compound	system	theory	remark	Hirshfeld magnetic moment of In [μ_B]	total magnetic moment [μ_B]
In single atom + V_Se(top) in free-standing 1T-HfSe2 monolayer	adsorbed from above	r2SCAN+rVV10	the spin state depends on the k-mesh	0.52	3